Calculated properties

We ran PBEsol on a N-for-O substitution (site 3 of 3) in monoclinic MgY₂HfO₆ (space group P2₁/c, No. 14) (sublattice concentration 1/24) and found that its substitution energy is 5.62 eV.
When the (100) surface of CaLa4N4 (space group I4/m) (8.2 Å film) is calculated with PBEsol, the mean density of states in a window of roughly ±0.2 eV centred on E_F is 0.437 states/eV per atom.
When orthorhombic AgCu₆(110) surface (space group Immm, No. 71) (d_slab = 10.5 Å) is calculated with LDA (remark: doubtful: it includes the strain energy of another functional's geometry), the E_surf is 1.60 J m⁻².
We ran HSE06 on neutral O in an interstitial position in trigonal Au₃Ag₇Sn (space group P3m1, No. 156) (33-atom supercell) and found that its mean density of states in a window of roughly ±0.4 eV centred on E_F is 0.240 states/eV per atom.
When a (001) surface slab of Tm (slab thickness of about 8 Å) is calculated with PBEsol (remark: doubtful), the net spin moment is 0.30 μB/atom.
We ran TM on a neutral Mo vacancy (site 3 of 4) in orthorhombic Mo₅Cr₃N₈ (space group Pmm2, No. 25) (32-atom supercell) and found that its mean density of states in a window of roughly ±0.4 eV centred on E_F is 0.505 states/eV per atom.
We ran r2SCAN on a Mn-for-Au substitution in tetragonal Co₂AuS₄ (space group I4₁/amd, No. 141) (sublattice concentration 1/4) and found that its mean density of states in a window of roughly ±0.4 eV centred on E_F is 0.373 states/eV per atom, its degree of spin polarisation around E_F is 12.98 %, its net magnetic moment of the simulation cell (spin only) is 4.034 μ_B and its highest spin magnetic moment among all atomic sites is 3.957 μ_B.
When the (100) surface of D022 VPd3 (space group I4/mmm) (7.6 Å film) is calculated with BLYP (remark: not the ground state), the calculated bandgap is 0.00 eV.